Calculations on Fe2Re4O16(S2)·12H2O (P-1) with r2SCAN+rVV10 yield a magnetic moment per atom of 0.0 Bohr magnetons per atom.
With r2SCAN, we obtain for triclinic Sr₃AlWN₅ (P-1, #2) a V/N of 17 Å³ per atom.
With r2SCAN+rVV10, we obtain for MoCuAsS (R3m) a bulk elastic modulus of 132 GPa.
Calculations on B3NO6 (P1) with r2SCAN yield a formation energy per atom of -1.9 eV atom⁻¹.
Calculations on triclinic Si₃B₄ (P-1, #2) with r2SCAN yield a crystallographic density Dx of 2.36 g/cc, an energy above the convex hull of competing phases of 79 meV per atom, a cohesive energy (E_coh) of 5.49 eV atom⁻¹ and a D(EF) of 0.16 per eV per atom.
With r2SCAN, we obtain for trigonal CaHfO (P3m1, #156) (nonmagnetic calculation) a crystallographic density Dx of 7.72 g/cc, a cohesive energy (E_coh) of 5.84 eV atom⁻¹ and a D(EF) of 0.25 per eV per atom.
Calculations on ZrSn2S4 (C2/m) with r2SCAN+rVV10 yield a bulk elastic modulus of 45 GPa.
With r2SCAN, we obtain for Ti2GeSi (P21/m) a formation energy per atom of -0.7 eV atom⁻¹.
Calculations on orthorhombic Li₃La₂V₄O₁₂ (Cmmm, #65) with r2SCAN yield a formation energy per atom of -2.9 eV atom⁻¹.
Calculations on K4HgCdAsP (R3m) with r2SCAN yield a magnetic moment per atom of 0.0 Bohr magnetons per atom.
With r2SCAN, we obtain for TiCoBi (F-43m) a formation energy per atom of -0.3 eV atom⁻¹.
With r2SCAN+rVV10, we obtain for tetragonal Y₂Sc₂ZrP₃ (I-4m2, #119) a largest atomic magnetic moment of 0.44 μB, a saturation magnetization of 0.00 T, a magnitude of the spin polarisation of the Fermi-level density of states of 0.00 % and a FM stabilisation energy against the most favourable competing order of -16 meV per magnetic atom.
Calculations on trigonal Ag₃Ge₂ (P-3m1, #164) with r2SCAN yield a formation energy per atom of 0.3 eV atom⁻¹.
With r2SCAN+rVV10, we obtain for monoclinic Mg₅SiP₂ (C2/m, #12) a computed min. direct gap of 1.48 eV.
Calculations on Nb5Fe3 (Im-3m) with PBEsol yield a formation energy per atom of 0.0 eV atom⁻¹.
With r2SCAN, we obtain for rhombohedral ScRhW₃O₁₂ (R-3, #148) a V/N of 18 Å³ per atom.